Simulation summary

When a complex of a fluorine interstitial and a carbon substitutional in diamond cubic elemental silicon (Fd3̄m, No. 227) (net spin 0 μB at charge +1 and 1 μB at charge 0) is calculated with HISS (remark: one charge is never the lowest (negative U); such values missed their lab check), the relaxation energy (charge +1, from the geometry of charge 0) is 0.26 eV, the Huang Rhys factor (charge +1, from the geometry of charge 0) is 7.3, the effective phonon energy (charge +1, along the +1/0 configuration coordinate) is 36 meV, the effective phonon energy (charge 0, along the +1/0 configuration coordinate) is 24 meV and the emission width at 0 K (hole capture at charge 0) is 0.24 eV.

We ran harmonic transition-state theory on RPBE//rev-vdW-DF2 on the reaction Ti(N(CH3)2)2Cl2* → Ti(CH3NCH2)(N(CH3)2)Cl2* + H* on Al-terminated Al3Ti(110) precovered with 2.9 CH3CH(CH2)CH3 per nm² (1.4 nm² cell) (remark: the layer rearranges into a higher form than its reference, and a lower one may exist; the search may have missed a lower arrangement of the layer; may be too fast, as any rise to the separated fragments isn't counted) and found that its log10 of the reaction probability per collision from the gas (300 °C, if the layer doesn't block it) is -42.4.

When carbon substituting for nitrogen in wurtzite aluminium nitride (charge +5, C relaxed off the site, like an interstitial beside a vacancy, no free-carrier scattering, 1e20 defects/cm³) is calculated with HSE06 (partly with r2SCAN force constants) + T-matrix and Boltzmann transport (remark: the same calculation in r2SCAN missed its lab check on dopants that give free carriers; the defect's scattering is probably a little low; the force constants are rough), the lattice thermal conductivity at 300 K (perpendicular to c) is 96.1 W/(m K) and the lattice thermal conductivity at 300 K (along c) is 95.9 W/(m K).

We ran r2SCAN on r2SCAN+rVV10 geometries on a surface Hf atom (bonded to 7 O; 1.2 Å below the adsorbate-free surface's top heavy atom) beside reacted F2 (split into 2 × F (on Hf)) on bare (001) surface of monoclinic HfO₂ (coverage 0.95 per nm²) (remark: the surface is metastable, as it has a lower form; other products may be lower) and found that its Bader charge of Hf (ground state) is 2.62 e and its Bader charge of Hf (with the core hole, counting its charge) is 2.76 e.

When the gas-phase conversion of BBr₃ to BBr₂SCH₃ via protonolysis by CH₃SH with release of HBr is calculated with ωB97X-D3(BJ), the B-Br distance (reacting bond in the first reactant) is 1.89 Å, the B-Br Mayer bond order (reacting bond in the first reactant) is 1.38, the Hirshfeld charge on the B in the first reactant is 0.09 e, the H-S distance (reacting bond in the second reactant) is 1.34 Å and the H-S Mayer bond order (reacting bond in the second reactant) is 0.98.

When N on Ge's site next to a vacancy of Ge in diamond-cubic Ge (Fd-3m) (at the measured lattice, charge -1, atom: Ge with 3 Ge at 2.49 to 2.50 Å, 2.0 Å from the defect) is calculated with HSE06 ΔSCF on r2SCAN geometries (remark: such values missed their lab check; the ground state's spin is unsure; one k-point can split like atoms by about 0.3 eV), the core-level Ge 2p binding-energy shift (relative to the perfect crystal) is -0.98 eV.

We ran r2SCAN+rVV10 on the reaction 1/2 I2(g) → I(surface) on TiN(100) + 2.8 I/nm² (adsorbed on the bare surface) (0.71 nm² cell) (remark: not checked against measurements) and found that its mean reaction energy (from zero up to this coverage) is -1.96 eV and its mean reaction energy (from 1.4 per nm² up to this coverage) is -1.80 eV.

We ran PBEsol on HSE06 geometries on Sc on Hf's site next to Sr on Hf's site in HfZrO4 (Pc) (polar orthorhombic phase, Hf and Zr in alternate (001) planes, charge 0, spin 1/2, about C1 symmetry, nucleus: Sc with 7 O at 2.02 to 2.27 Å, part of the defect, 3.75 Å from the atom with the most spin) (remark: transition-metal guests' couplings missed their lab check; a lower, rearranged state exists) and found that its isotropic ⁴⁵Sc hyperfine coupling a is -0.19 MHz and its axial ⁴⁵Sc hyperfine coupling b (A∥ = a + 2b) is 0.22 MHz.

We ran DFT-r2SCAN on dissolved Cr in Ta2N (P-31m) (rich limits set by the pure elements or spontaneous vacancies, ignoring other compounds) (remark: this method missed its lab check) and found that its equilibrium activation energy of diffusion by Ta vacancies, from its most stable site (Ta-rich) is 5.52 eV and its equilibrium activation energy of diffusion by Ta vacancies, from its most stable site (N-rich) is 3.97 eV.

We ran rev-vdW-DF2//r2SCAN+rVV10 on the reaction O-H* + O-ZnEt* → (O)2Zn* + C2H6 (later ligand exchange; following O-H* + ZnEt2 → O-ZnEt* + C2H6; the grafted Zn is bonded to one O and one OH of the surface) on hydroxylated rutile SnO₂(110) with terminal OH at 4.7 nm⁻² and bridging OH at 4.7 nm⁻² (1.29 nm² cell) (remark: r2SCAN+rVV10 missed its lab check on barriers; sensitive to the slab's thickness) and found that its activation barrier is 0.89 eV and its reverse barrier (from the adsorbed products) is 0.70 eV.

When interstitial O near the a-HfO₂/a-Al₂O₃ interface (3.2 Å into the amorphous HfO2 from interface 2, bonded to 1 Al + 1 Hf + 1 O at charge +2, bonded to 1 Al + 2 Hf at charge -2, Fermi level at the VBM of amorphous HfO2, against O2 molecules) is calculated with HISS (remark: one site in one model; includes a wider rearrangement of the stack; not converged with the cell's size; its depth differs with its charge; not checked against measurements), the formation energy (charge +2) is -2.00 eV.

We ran HISS on interstitial C next to interstitial H in C (Fd-3m) (net spin 0 μB at charge +1 and 1 μB at charge 0) (remark: this method missed its lab check) and found that its transition level above valence band (+1/0) is 1.30 eV and its transition level below conduction band (+1/0) is 4.72 eV.

When a C atom (in C5H7O2; bonded to 3 H and C; one of 2 alike) of the adsorbed product of the step Cu(acac)2 → Cu(acac)* + acac* on clean Ir(111) (coverage 0.98 per nm²) is calculated with r2SCAN+rVV10 (remark: the product may have lower forms), the shortest bond length C-H is 1.09 Å, the longest bond length C-H is 1.10 Å, the bond length C-C is 1.50 Å and the height above the adsorbate-free surface's top heavy atom is 3.3 Å.

When an excess fluorine atom in a-Ta₃₆Si₁₄N₅₀ (in one cell, at the most stable site, with nearby atoms Ta 2.22, Ta 2.35, Ta 2.40, Ta 2.56 Å away, without zero-point energy) is calculated with RPBE on rescaled r2SCAN geometries (remark: not checked against measurements; a cell of the glass isn't fully settled; a most stable site has a host atom moved to another place, and a lower one may have been missed; a learned potential made the glass), the solution energy at the most stable site (per atom, from F2 gas) is -3.18 eV.

When a slab model of the tetragonal ZrO₂ (101) surface (P42/nmc, free-standing, 6 cation layers) (indexed on a 3.6 × 3.6 × 5.2 Å cell, with 2 H2O taken up on each face, doped with 1 Al for Zr and 1 interstitial H per 45 Å² cell, dopants in the middle layers) is calculated with PBEsol on r2SCAN+rVV10 geometries (remark: not checked against measurements; the doped film is only metastable), the solution energy (taking up corundum and H2O and giving off monoclinic ZrO2) is 1.088 eV per Al.

We ran DFT-r2SCAN on substitutional Sb on Si sites at the WSi₂(110)/TiN(111) interface (tetragonal WSi₂, Ti-terminated TiN) (substituting on the most compressed Si site, one solute atom per 0.71 nm², matched at 4:9 surface cells, rotated by 0.2°, TiN strained by 1.2% and 0.4%) (remark: not checked against measurements; an idealized interface, with no sites tried inside the TiN) and found that its segregation energy from a substitutional site in bulk WSi2 (negative if bound) is -0.01 eV.